Calculated properties

formula, symmetry, functional, incompressibility [GPa]
Ga₃AgZr₃, "C2/m, no. 12", r2SCAN meta-GGA, 123
Sn₂Al₃IrLa₃, "P6̄2m, no. 189", r2SCAN meta-GGA, 73
TlHoS2, R-3m, r2SCAN+rVV10, 54
NbAuZnAl, Pmmm, r2SCAN meta-GGA, 153
V₂Ca₂O₇, "C2/m, no. 12", r2SCAN meta-GGA, 79
VTi₂Ba₃O₉, "C2/m, no. 12", r2SCAN+U, 155
C₁₂H₁₅NO₅, "P2₁, no. 4", r2SCAN+rVV10, 15
Al₃IrRu₂Sc₃, "P6̄2m, no. 189", r2SCAN meta-GGA, 137
Mg₃Si₉B₃₆C, "R3m, no. 160", r2SCAN meta-GGA, 168
AgBaSbSe₃, "P2₁/m, no. 11", r2SCAN+rVV10, 38
C₄H₁₂CuN₁₀O₂, "P2₁/c, no. 14", r2SCAN+rVV10, 21
SnGaRh, "F4̄3m, no. 216", r2SCAN meta-GGA, 118